First-principles data

When AuNaH₂O₂ (space group Pm, No. 6) is calculated with PBEsol, the average distance from the Au site to its 10 nearest neighbors is 2.520 Å.